* clean hexagonal La2O3(0001), surface O atom (bonded to 4 La; 0.6 Å below the adsorbate-free surface's top heavy atom) beside intact adsorbed pyridine, coverage 0.83 per nm²: r2SCAN ΔSCF on r2SCAN+rVV10 geometries (remark: its lab check passed, but had no case like this; the substrate's O line converged slowly) initial-state component of the O 1s binding energy shift with respect to the substrate line -0.20 eV
* hydroxylated wurtzite ZnO(0001), with 5.6 bridging OH per nm², O atom (in HO2; bonded to O, and to Zn of the surface; accepting an H bond from O) of reacted H2O2 (split into HO2 (on Zn) and H (on O)), coverage 0.92 per nm²: r2SCAN ΔSCF on r2SCAN+rVV10 geometries (remark: not checked against measurements; the slab has an unscreened polarization field; other products may be lower) initial-state part of the O 1s BE shift, referenced to O bonded to H and O in gaseous H2O2 -3.04 eV